DFT results

Li<sub>2</sub>HgHF<sub>6</sub> (C2/m, no. 12), neutral Li<sub>i</sub> defect, 30-atom host supercell, chemical potentials taken from the elemental phases by r2SCAN+SOC (remark: doubtful: it includes the strain energy of another functional's geometry) → E<sub>form</sub> -4.91 eV